Computed values

| Compound | Symmetry | Theory | Result |
|---|---|---|---|
| LaIn₂SnTe₄ | P2/m, no. 10 | r2SCAN+rVV10 | imaginary dielectric function ε2 (interband only) at 0.5 eV 24; imaginary dielectric function ε2 (interband only) at 0.75 eV 14; imaginary dielectric function ε2 (interband only) at 1 eV 4.5; imaginary dielectric function ε2 (interband only) at 1.25 eV 3.6; imaginary dielectric function ε2 (interband only) at 1.5 eV 9.3; imaginary dielectric function ε2 (interband only) at 2 eV 19 |
| Na3PtSb2 | Immm | r2SCAN+rVV10 | imaginary dielectric function ε2 (interband only) at 3 eV 9.0; imaginary dielectric function ε2 (interband only) at 5 eV 7.9 |
| ScHf₂Zr₃ | P6̄2m, no. 189 | r2SCAN meta-GGA | imaginary dielectric function ε2 (interband only) at 0.5 eV 45; imaginary dielectric function ε2 (interband only) at 0.75 eV 57; imaginary dielectric function ε2 (interband only) at 1 eV 44; imaginary dielectric function ε2 (interband only) at 1.25 eV 32; imaginary dielectric function ε2 (interband only) at 1.5 eV 26; imaginary dielectric function ε2 (interband only) at 2 eV 32 |
| ScTiSnN | P6₃mc, no. 186 | r2SCAN meta-GGA | imaginary dielectric function ε2 (interband only) at 0.5 eV 40; imaginary dielectric function ε2 (interband only) at 0.75 eV 33; imaginary dielectric function ε2 (interband only) at 1 eV 16; imaginary dielectric function ε2 (interband only) at 1.25 eV 19; imaginary dielectric function ε2 (interband only) at 1.5 eV 21; imaginary dielectric function ε2 (interband only) at 2 eV 19 |
| Hf₃Ga | Pm3̄m, no. 221 | r2SCAN meta-GGA | imaginary dielectric function ε2 (interband only) at 3 eV 16; imaginary dielectric function ε2 (interband only) at 5 eV 9.9 |
| Fe₇Zn | Fm3̄m, no. 225 | r2SCAN meta-GGA | imaginary dielectric function ε2 (interband only) at 0.5 eV 173; imaginary dielectric function ε2 (interband only) at 0.75 eV 58; imaginary dielectric function ε2 (interband only) at 1 eV 30; imaginary dielectric function ε2 (interband only) at 1.25 eV 23; imaginary dielectric function ε2 (interband only) at 1.5 eV 22; imaginary dielectric function ε2 (interband only) at 2 eV 17 |
| CuAu5In2 | Pbam | r2SCAN meta-GGA | imaginary dielectric function ε2 (interband only) at 0.5 eV 110; imaginary dielectric function ε2 (interband only) at 0.75 eV 43; imaginary dielectric function ε2 (interband only) at 1 eV 25; imaginary dielectric function ε2 (interband only) at 1.25 eV 19; imaginary dielectric function ε2 (interband only) at 1.5 eV 17; imaginary dielectric function ε2 (interband only) at 2 eV 13 |
| ScRhGa₂ | Cmcm, no. 63 | r2SCAN meta-GGA | imaginary dielectric function ε2 (interband only) at 3 eV 13; imaginary dielectric function ε2 (interband only) at 5 eV 9.1 |
| LaPdAgSn₂ | I4̄m2, no. 119 | r2SCAN meta-GGA | imaginary dielectric function ε2 (interband only) at 0.5 eV 19; imaginary dielectric function ε2 (interband only) at 0.75 eV 25; imaginary dielectric function ε2 (interband only) at 1 eV 16; imaginary dielectric function ε2 (interband only) at 1.25 eV 13; imaginary dielectric function ε2 (interband only) at 1.5 eV 15; imaginary dielectric function ε2 (interband only) at 2 eV 14 |
| Mg5RhAu6 | Immm | r2SCAN meta-GGA | imaginary dielectric function ε2 (interband only) at 3 eV 7.7; imaginary dielectric function ε2 (interband only) at 5 eV 3.6 |
| Y₈AuGe₃Te₄ | R3̄m, no. 166 | r2SCAN+rVV10 | imaginary dielectric function ε2 (interband only) at 3 eV 9.0; imaginary dielectric function ε2 (interband only) at 5 eV 9.2 |
| WFeB4 | P-6m2 | r2SCAN meta-GGA | imaginary dielectric function ε2 (interband only) at 3 eV 14; imaginary dielectric function ε2 (interband only) at 5 eV 10 |